[harmonic transition-state theory on rev-vdW-DF2] reaction Cu(Me-amd)* → Cu(CH3NC(CH3)NCH2)* + H* on Al-terminated θ-CuAl2(001) precovered with 21.9 Cu per nm², 1.46 nm² cell, Me-amd: N,N'-dimethylacetamidinate (remark: this method missed its lab check on clean surfaces' barriers; the surface itself rearranges; the layer rearranges into a lower form than its reference; an adsorbed state may be short-lived; the layer has a lower arrangement that the search missed; counts from the reactant's rearranged layer; the top may be too high, as its layer is in a higher form than the reactant's; the layer is metastable; may be too fast, as any rise to the separated fragments isn't counted): log10(k1/s⁻¹), forward step, T = 200 °C = -0.9, log10(k1/s⁻¹), forward step, T = 300 °C = 1.4, log10(k1/s⁻¹), forward step, T = 400 °C = 3.1
[harmonic transition-state theory on rev-vdW-DF2] reaction CH3OH* → CH3* + OH* on Ru(10-15) precovered with 1.2 dmpd per nm², 1.69 nm² cell, dmpd: 2,4-dimethylpentadienyl (remark: this method missed its lab check on clean surfaces' barriers): log10(k1/s⁻¹), forward step, T = 200 °C = -0.4, log10(k1/s⁻¹), forward step, T = 300 °C = 2.1, log10(k1/s⁻¹), forward step, T = 400 °C = 3.8, lg(k_rev/s⁻¹) at 300 °C, site-normalised, unit coverages = -9.2, log10(reaction probability per collision from the gas) at 300 °C, site blocking by the layer ignored = -6.2
[harmonic transition-state theory on r2SCAN+rVV10//rev-vdW-DF2] Si3H8* splitting into SiH3SiH2* and SiH3* on the (112) facet of tetragonal MoSi2, Si-terminated, with 14.5 F per nm² preadsorbed, periodic surface cell of 1.24 square nanometres (remark: the same calculation in rev-vdW-DF2 missed its lab check on clean surfaces' barriers; the surface itself rearranges; the layer rearranges into a lower form than its reference; the layer has a lower arrangement that the search missed; counts from the reactant's rearranged layer; may include a further rebuilding of the surface; no saddle, and the path may rise further): log10(k1/s⁻¹), forward step, T = 200 °C = -15.0, log10(k1/s⁻¹), forward step, T = 300 °C = -9.9, log10(k1/s⁻¹), forward step, T = 400 °C = -6.2
[harmonic transition-state theory on rev-vdW-DF2] reaction AlH3(N(CH3)3)* → AlH3* + N(CH3)3* on Al/Ni-terminated NiAl(110) precovered with 1.2 iPr-dad per nm², 1.64 nm² cell, iPr-dad: 1,4-diisopropyl-1,4-diazabutadiene (remark: this method missed its lab check on clean surfaces' barriers; the barrier may be too high, as the path starts above the reactants' lowest state; may be too fast, as any rise to the separated fragments isn't counted): log10(k1/s⁻¹), forward step, T = 200 °C = 5.0, log10(k1/s⁻¹), forward step, T = 300 °C = 6.6, log10(k1/s⁻¹), forward step, T = 400 °C = 7.7, log10(reaction probability per collision from the gas) at 300 °C, site blocking by the layer ignored = 0.0
[harmonic transition-state theory on rev-vdW-DF2] reaction CoCp(CO)2* → Co(CO)2* + (Cp)* on Si-terminated CoSi2(111) precovered with 5.4 CH3 per nm², periodic surface cell of 1.49 square nanometres (remark: this method missed its lab check on clean surfaces' barriers; the surface itself rearranges; may be too fast, as any rise to the separated fragments isn't counted; DFT didn't follow the whole path): log10(k1/s⁻¹), forward step, T = 200 °C = 11.0, log10(k1/s⁻¹), forward step, T = 300 °C = 11.6, log10(k1/s⁻¹), forward step, T = 400 °C = 12.0, log10(reaction probability per collision from the gas) at 300 °C, site blocking by the layer ignored = 0.0
[harmonic transition-state theory on rev-vdW-DF2] elementary step Hf(CH3O)(CH3)(ad) → Hf(CH3O)(ad) + CH3(ad) on HfSi(210) terminated by Si atoms (axis order b < c < a) (remark: this method missed its lab check on barriers): log10(k1/s⁻¹), forward step, T = 200 °C = -3.1, log10(k1/s⁻¹), forward step, T = 300 °C = -0.3, log10(k1/s⁻¹), forward step, T = 400 °C = 1.6, lg(k_rev/s⁻¹) at 300 °C, site-normalised, unit coverages = 9.8
[harmonic transition-state theory on r2SCAN+rVV10//rev-vdW-DF2] the reaction Rh(hfac)(CO)2* → Rh(CF3C(O)CC(CF3)O)(CO)2* + H* on Rh(211) precovered with 10.1 H per nm², 1.78 nm² cell, hfac: hexafluoroacetylacetonate (remark: the same calculation in rev-vdW-DF2 missed its lab check on clean surfaces' barriers; the barrier may be far too high, as the path may not begin at the reactant's lowest pose; the slab's lower magnetic state isn't used; may be too fast, as any rise to the separated fragments isn't counted): log10(k1/s⁻¹), forward step, T = 200 °C = -0.6, log10(k1/s⁻¹), forward step, T = 300 °C = 2.0, log10(k1/s⁻¹), forward step, T = 400 °C = 3.8, log10(reaction probability per collision from the gas) at 300 °C, site blocking by the layer ignored = 0.0
[harmonic transition-state theory on optB88-vdW//rev-vdW-DF2] dissociation of adsorbed TaBr5 into adsorbed TaBr4 and Br on the H-covered, Al-terminated Al3Ta(110) surface (17.2 H nm⁻²), periodic surface cell of 1.4 square nanometres (remark: the same calculation in rev-vdW-DF2 missed its lab check on clean surfaces' barriers; the surface itself rearranges; the layer rearranges into a higher form than its reference, and a lower one may exist; it may split as it lands; the saddle has no imaginary mode on a rigid slab; the search may have missed a lower arrangement of the layer; may include a further rebuilding of the surface; the saddle is mainly another motion than the bond's breaking; may be too fast, as any rise to the separated fragments isn't counted): log10(k1/s⁻¹), forward step, T = 200 °C = 9.0, log10(k1/s⁻¹), forward step, T = 300 °C = 9.6, log10(k1/s⁻¹), forward step, T = 400 °C = 10.0
[harmonic transition-state theory on RPBE//rev-vdW-DF2] the reaction acac* + HCOOH* → Hacac* + HCOO* on Ir(100), Hacac: acetylacetone (enol), acac: acetylacetonate (remark: the barrier may be too low, as DFT didn't follow the whole path; a lower minimum lies just before the saddle): log10 of the forward rate coefficient in s⁻¹ per surface site at 200 °C, for unit coverages of the reactants = 6.5, log10 of the forward rate coefficient in s⁻¹ per surface site at 300 °C, for unit coverages of the reactants = 7.3, log10 of the forward rate coefficient in s⁻¹ per surface site at 400 °C, for unit coverages of the reactants = 7.8
[harmonic transition-state theory on r2SCAN+rVV10//rev-vdW-DF2] reaction MoCp(CO)2(NO)* → Mo(CO)2(NO)* + (Cp)* on Mo(110) precovered with 4.6 NH per nm², periodic surface cell of 1.75 square nanometres (remark: the same calculation in rev-vdW-DF2 missed its lab check on clean surfaces' barriers; an adsorbed state may be short-lived; the barrier may be far too high, as the path may not begin at the reactant's lowest pose; DFT didn't follow the whole path; may be too fast, as any rise to the separated fragments isn't counted): log10(k1/s⁻¹), forward step, T = 200 °C = -15.6, log10(k1/s⁻¹), forward step, T = 300 °C = -10.5, log10(k1/s⁻¹), forward step, T = 400 °C = -6.9
[harmonic transition-state theory on r2SCAN+rVV10//rev-vdW-DF2] the reaction SiClI* → SiI* + Cl* on Si/Ti-terminated Ti5Si3(0001) (remark: the same calculation in rev-vdW-DF2 missed its lab check on barriers; run without spin, with rev-vdW-DF2's change with spin added; the program warned about an electronic state; no saddle, and the path may rise further): log10(k1/s⁻¹), forward step, T = 200 °C = 9.9, log10(k1/s⁻¹), forward step, T = 300 °C = 10.4, log10(k1/s⁻¹), forward step, T = 400 °C = 10.8, lg(k_rev/s⁻¹) at 300 °C, site-normalised, unit coverages = 1.6
[harmonic transition-state theory on r2SCAN+rVV10//rev-vdW-DF2] splitting of surface-bound CH3CH(CH3)NCHCHNC(CH3)CH3 into surface-bound CH3CH(CH3)NCHCHNC(CH2)CH3 and one hydrogen adatom on the nickel/silicon-terminated (010) face of NiSi (b the shortest axis, c the longest) (remark: the same calculation in rev-vdW-DF2 missed its lab check on barriers): log10(k1/s⁻¹), forward step, T = 200 °C = 4.6, log10(k1/s⁻¹), forward step, T = 300 °C = 6.1, log10(k1/s⁻¹), forward step, T = 400 °C = 7.1, lg(k_rev/s⁻¹) at 300 °C, site-normalised, unit coverages = 2.2
[harmonic transition-state theory on RPBE//rev-vdW-DF2] the reaction Al(acac)(CH3)2* → Al(acac)(CH3)* + CH3* on Pt(111), acac: acetylacetonate (remark: a bond is so stretched that an adsorbate may be little more than its pieces; the reactant is unbound in this method, so this means little): log10(k1/s⁻¹), forward step, T = 200 °C = 11.8, log10(k1/s⁻¹), forward step, T = 300 °C = 12.2, log10(k1/s⁻¹), forward step, T = 400 °C = 12.4
[harmonic transition-state theory on optB88-vdW//rev-vdW-DF2] PH2(ads) → PH(ads) + H(ads) on RuAl(110) with mixed Al/Ru termination (remark: the same calculation in rev-vdW-DF2 missed its lab check on barriers; the saddle is mainly another motion than the bond's breaking): log10(k1/s⁻¹), forward step, T = 200 °C = 8.9, log10(k1/s⁻¹), forward step, T = 300 °C = 9.7, log10(k1/s⁻¹), forward step, T = 400 °C = 10.2, lg(k_rev/s⁻¹) at 300 °C, site-normalised, unit coverages = 6.1
[harmonic transition-state theory on RPBE//rev-vdW-DF2] the reaction Zr(MeCp)(CH3)* → Zr(MeCp)* + CH3* on Al-terminated D023-ZrAl3(110): log10(k1/s⁻¹), forward step, T = 200 °C = 9.6, log10(k1/s⁻¹), forward step, T = 300 °C = 10.4, log10(k1/s⁻¹), forward step, T = 400 °C = 10.9, lg(k_rev/s⁻¹) at 300 °C, site-normalised, unit coverages = 6.2
[harmonic transition-state theory on RPBE//rev-vdW-DF2] the reaction Al(CH3CH(CH2)CH3)* → Al* + CH3CH(CH2)CH3* on Al-terminated Ni2Al3(10-11): log10(k1/s⁻¹), forward step, T = 200 °C = 2.2, log10(k1/s⁻¹), forward step, T = 300 °C = 4.1, log10(k1/s⁻¹), forward step, T = 400 °C = 5.4, lg(k_rev/s⁻¹) at 300 °C, site-normalised, unit coverages = 3.0
[harmonic transition-state theory on rev-vdW-DF2] reaction ScBr* + H* → Sc* + HBr* on Sc/Si-terminated ScSi(010) (axes c < a < b) (remark: this method missed its lab check on barriers; the path's real top is probably higher; a lower minimum lies just before the saddle; only an estimate, as no saddle converged): log10 of the forward rate coefficient in s⁻¹ per surface site at 200 °C, for unit coverages of the reactants = -19.0, log10 of the forward rate coefficient in s⁻¹ per surface site at 300 °C, for unit coverages of the reactants = -13.2, log10 of the forward rate coefficient in s⁻¹ per surface site at 400 °C, for unit coverages of the reactants = -9.1
[harmonic transition-state theory on optB88-vdW//rev-vdW-DF2] dissociation of adsorbed SiH2I2 into adsorbed SiHI2 and H on the I-covered, Si-terminated TaSi2(10-12) surface (6.5 I nm⁻²), periodic surface cell of 1.53 square nanometres (remark: the same calculation in rev-vdW-DF2 missed its lab check on clean surfaces' barriers; the surface itself rearranges; an adsorbed state may be short-lived; it may split as it lands; the barrier may be far too high, as the path may not begin at the reactant's lowest pose; the search may have missed a lower arrangement of the layer; a lower path, on which other bonds change too, may exist): log10(k1/s⁻¹), forward step, T = 200 °C = -11.5, log10(k1/s⁻¹), forward step, T = 300 °C = -7.3, log10(k1/s⁻¹), forward step, T = 400 °C = -4.4